{"formula": "Mo3Al", "sg": "Pm-3n", "case": "antisite disorder, long-range order parameter 0.75, where 1 is ordered and 0 random", "xc": "GGA-PBEsol", "typical distance from Al to the nearest Al [Å]": 2.75, "typical distance from Al to the nearest Mo [Å]": 2.73, "typical distance from Mo to the nearest Mo [Å]": 2.45}
{"formula": "NiAl", "sg": "Pm-3m", "case": "randomly placed Al vacancies, 11.8 per 100 lattice sites, or 24% of the Al sites", "xc": "GGA-PBEsol", "remark": "many defects may have changed form on relaxing; not fully relaxed", "typical distance from Al to the nearest Al [Å]": 2.72, "typical distance from Al to the nearest Ni [Å]": 2.39, "typical distance from Ni to the nearest Ni [Å]": 2.63}
{"formula": "CuAl", "sg": "C2/m", "case": "site-exchange disorder, long-range order parameter S = 0.00, with 1 fully ordered and 0 fully disordered", "xc": "GGA-PBEsol", "remark": "the lattice partly rebuilt itself on relaxing; a cell changed shape, which a film might not allow; not fully relaxed", "typical distance from Al to the nearest Al [Å]": 2.67, "typical distance from Al to the nearest Cu [Å]": 2.46, "typical distance from Cu to the nearest Cu [Å]": 2.48}
{"formula": "TiN", "sg": "Fm-3m", "case": "random substitution of titanium by aluminum, 2.9 defects per 100 lattice sites, i.e. 6% of the Ti sublattice", "xc": "GGA-PBEsol", "typical distance from Al to the nearest Al [Å]": 4.45, "typical distance from Al to the nearest Ti [Å]": 2.97, "typical distance from Al to the nearest N [Å]": 2.03, "typical distance from Ti to the nearest Ti [Å]": 2.95, "typical distance from Ti to the nearest N [Å]": 2.09, "typical distance from N to the nearest N [Å]": 2.96}